Calculated properties

At the RPBE//rev-vdW-DF2 level, the reaction cyclo[CCCHCH(O)CH]* → CHCCCHCHO* on Ir(100) (remark: not checked against measurements) shows a reaction energy relative to isolated adsorbed species, without coadsorbate interactions of -0.45 eV.

According to harmonic transition-state theory on r²SCAN+rVV10//rev-vdW-DF2, the reaction Rh(EtCp)(cod)* → Rh(EtCp)* + cod* on Rh(211) precovered with 1.1 (EtCp) per nm² (1.78 nm² cell, cod: 1,5-cyclooctadiene) (remark: the same calculation in rev-vdW-DF2 missed its lab check on clean surfaces' barriers; an adsorbate's ring lies on the surface, and has nearly left its metal; DFT didn't follow the whole path; the slab's lower magnetic state isn't used; may be too fast, as any rise to the separated fragments isn't counted) has a log10 of the rate constant of the forward reaction in s⁻¹ at 200 °C of 12.4, a log10 of the rate constant of the forward reaction in s⁻¹ at 300 °C of 12.3 and a log10 of the rate constant of the forward reaction in s⁻¹ at 400 °C of 12.2.

At the HSE06 ΔSCF on r²SCAN+rVV10 geometries level, a Zn atom (in C2H5Zn; bonded to C, and to 2 O of the surface) of the adsorbed product of the step O-H* + ZnEt2 → O-ZnEt* + C2H6 on Ge(100)-2×1 surface saturated with H–Ge–Ge–OH dimers, all oriented the same way within a row (surface coverage 0.78 nm⁻²) (remark: its lab check passed, but had no case like this; its calibration, in a metal, may not carry over; the product may have lower forms) shows a Zn 2p3/2 core-level binding energy (CLBE, from the surface's pre-adsorption vacuum level, aligned to one measured peak) of 1026.66 eV.

At the r²SCAN level, a Zn atom (bonded to 3 O and 1 H; to 4 O without the defect; 1.96 Å from the defect) at an O vacancy holding one H (charge -1; as H on metal; the missing O was bonded to 1 In, 1 Ga and 1 Zn; nearest metals Ga at 1.8 Å, Zn at 2.1 Å, In at 2.6 Å, Zn at 3.0 Å and Ga at 3.2 Å) in amorphous mixed oxide of indium, gallium and zinc in the atomic proportions 1:2:1 (remark: not checked against measurements; a learned potential made the glass; it may ionize in a larger cell; metals trap two of the electrons, and in HSE06 such forms are almost never as stable as charge +1; without the cell's charged background, about 0.2 eV higher per unit of positive charge; with the core hole its sign may differ) shows an initial-state Zn 1s core-level shift (CLS) from the mean Zn binding energy in the defect-free film of 0.70 eV and an initial-state chemical shift of the Zn 1s XPS binding energy from the same atom's defect-free value of 0.64 eV.

At the RPBE//rev-vdW-DF2 level, the transfer of one iodine atom from SiH2I2* to the surface, leaving SiH2I*, on Co/Si-terminated CoSi(100) with Si preadsorbed at an areal density of 13.7 nm⁻² (slab area 1.17 × 10⁻¹⁴ cm² per cell) (remark: it binds differently on the clean surface) shows a ΔΔE_TS (covered − clean, each vs. gas phase) of 1.90 eV.

At the rev-vdW-DF2 level, the band of the N-H stretch of hydrogen-bonded NH2 bonded to Si (the lower in wavenumber of 2 such; one mode per cell) at the reacting site after the step N-HfCl(NH2)2* + NH3 → N-Hf(NH2)3* + HCl (earlier: HfCl4 binds at N-H and loses Cl as HCl, then NH3 replaces the grafted group's Cl with NH2, releasing HCl (twice)) on β-Si3N4(0001) with surface densities of 6.0 nm⁻² for NH2 and 6.0 nm⁻² for NH (computational cell 1.5 nm² in area) (remark: not checked against measurements; the product may have lower forms) shows an IR band intensity per simulation cell (electric field along the surface normal) of 100 km/mol.

At the HISS level, a Si dangling bond (backed by two Si and one Ge) with As in place of the Si near the interface of SiO2 on Si0.5Ge0.5(001) strained to Si (0.8 Å into the Si0.5Ge0.5 from interface 2) (remark: one site in one model; shallow levels aren't counted) shows a thermodynamically stable charge state for all Fermi levels in the Si0.5Ge0.5 gap of 0.00 e.

According to DD-PBE0 on HSE06 geometries, Ga incorporated on the Al sublattice complexed with B incorporated on the Al sublattice in wurtzite AlN (charge +1, spin 1/2, about C1 symmetry, nucleus: Al with 4 N at 1.86 to 1.88 Å, 1.88 Å from the atom with the most spin, the lower in isotropic coupling's size of 2 such) (remark: the sign means little, as η is near 1) has a ²⁷Al CQ of 3.40 MHz.

According to r²SCAN molecular dynamics, the recoil ejection of TiO from the surface of initially bare TiN(100), with N replaced by O at 8.4 per nm² (Ti at z_top − 0.36 Å (z_top = highest atom), TiO kicked as one unit along the outward normal with its shared ligands, bonded to the surface via 2 Ti-N, 2 Ti-O and 4 O-Ti, A = 0.71 nm², T = 0 K, 10.32 eV recoil, single trajectory) has an out-of-plane translational kinetic energy of the TiO group at time 110.12 fs of 0.76 eV, an out-of-plane translational kinetic energy of the TiO group at time 149.42 fs of 0.43 eV and an out-of-plane translational kinetic energy of the TiO group at time 197.08 fs of 0.31 eV.

According to HSE06 on r²SCAN geometries, an O atom (bonded to 2 In and 2 Zn; 3.56 Å from the defect) at interstitial H (charge -1; as a hydroxyl; nearest metals Zn at 2.4 Å, Zn at 2.5 Å, Ga at 2.5 Å, In at 2.8 Å and Ga at 3.0 Å) in amorphous mixed oxide of indium, gallium and zinc in the atomic proportions 2:1:3 (remark: such values missed their lab check; a learned potential made the glass; metals trap two of the electrons, and in HSE06 such forms are almost never as stable as charge +1; includes a lasting rearrangement of the glass) has a ¹⁷O quadrupolar coupling constant C_Q of -3.23 MHz.

At the transition-state theory on PBEsol with r²SCAN+rVV10's prefactor level, a single W adatom on Cu(110) under 3% of biaxial tension (remark: not checked against measurements; the adatom is metastable, as it's lower once it enters or rearranges the surface; functionals disagree on its spin; the prefactor is assumed, and may be tenfold off; only a scale, as the barrier is under 3 kT) shows a rate per path of the adatom exchange mechanism with a surface-layer atom at 250 °C of 1.3e+11 s⁻¹ and a rate per path of the adatom exchange mechanism with a surface-layer atom at 400 °C of 2.4e+11 s⁻¹.

According to r²SCAN, an O atom (bonded to 2 Ga and 1 Zn; 3.38 Å from the defect) at an O vacancy (charge +2; the missing O was bonded to 1 Ga and 2 Zn; nearest metals Zn at 2.5 Å, Zn at 2.5 Å, Ga at 2.8 Å, Ga at 3.1 Å and Ga at 3.4 Å) in amorphous Ga-Zn mixed oxide with a molar Ga-to-Zn ratio of 1:1 (remark: such values missed their lab check; a learned potential made the glass; includes a lasting rearrangement of the glass) has a ¹⁷O quadrupolar coupling constant C_Q of 4.60 MHz and an EFG tensor asymmetry of 0.32.

According to binary-encounter-Bethe (BEB) theory on G0W0 levels//ωB97X-D3(BJ), gaseous Al(allyl)2 (name: bis(allyl)aluminium) (remark: not checked against measurements) has an electron impact energy at maximum σ_ion of 66 eV.

According to r²SCAN molecular dynamics, a recoiling O atom in InGaZnO4 (layered, Ga/Zn-ordered structure, axes b < a < c, bonded to 1 Ga and 3 In, 182-atom cell at 0 K, kicked along [1 -0.25 -0.31], 65° from pointing at a bonded neighbour, on a line that passes 0.7 Å from the O atom 4.5 Å ahead, one trajectory after a recoil of 13.1 eV) (remark: may be off, as a trajectory didn't conserve energy well; may depend on the k-points and the cell's size) has an E_pot(t = 2.68 fs) − E_pot(perfect crystal) of 0.44 eV, an E_pot(t = 4.48 fs) − E_pot(perfect crystal) of 1.01 eV, an E_pot(t = 6.29 fs) − E_pot(perfect crystal) of 1.65 eV, an E_pot(t = 8.14 fs) − E_pot(perfect crystal) of 2.34 eV, an E_pot(t = 13.02 fs) − E_pot(perfect crystal) of 4.45 eV and an E_pot(t = 18.48 fs) − E_pot(perfect crystal) of 6.66 eV.

At the RPBE//rev-vdW-DF2 level, the reaction CH3C(O)CHC(CH2)O* → CH3C(O)CHCCH2* + O* on Si-terminated PtSi(011) (axes b < a < c) precovered with 15.8 Si per nm² (slab area 1.58 × 10⁻¹⁴ cm² per cell) (remark: the surface itself rearranges; the layer rearranges into a higher form than its reference, and a lower one may exist; the search may have missed a lower arrangement of the layer; the barrier may be too low, as DFT didn't follow the whole path) shows an Ea from the adsorbed reactant of 0.57 eV and an Ea of the reverse step, with the products adsorbed apart as the reference of 0.99 eV.

At the PBE0-D3(BJ)/SMD//B3LYP-D4 level, the cleavage of the Ge–Si bond by aqueous HF2⁻ in the GeH2(SiH3)-SiH3 cluster model of SiGe (explicit solvation by 6 extra waters, 1 molar etchant, direct channel, not via an adduct) (remark: this method missed its lab check) shows a Gibbs free energy of the reactant complex relative to the separated reactants at 25 °C of 27.7 kJ/mol, a Gibbs energy of the transition state relative to the separated reactants (Si-F forms, Ge-F forms, Ge-Si breaks and H transfer, 25 °C) of 166.0 kJ/mol and a Gibbs free energy change from the separated reactants to the product complex at 25 °C of 45.6 kJ/mol.